Calculated properties

According to r²SCAN, La3YRu2 [C2/m, monoclinic] has a reflectivity (450 nm) of 48 %, a reflectivity (550 nm) of 48 %, a reflectivity (633 nm) of 47 % and a reflectivity (650 nm) of 47 %.
According to r²SCAN, Pt2NiAl [I4/mmm, tetragonal] has a reflectivity (450 nm) of 58 %, a reflectivity (550 nm) of 58 %, a reflectivity (633 nm) of 57 % and a reflectivity (650 nm) of 57 %.
At the r²SCAN level, Mg8RuIr2 [Immm, orthorhombic] shows a reflectivity (450 nm) of 55 %, a reflectivity (550 nm) of 58 %, a reflectivity (633 nm) of 57 % and a reflectivity (650 nm) of 57 %.
According to r²SCAN, Sr2AgN [Cmcm, orthorhombic] has a reflectivity (450 nm) of 43 %, a reflectivity (550 nm) of 48 %, a reflectivity (633 nm) of 48 % and a reflectivity (650 nm) of 48 %.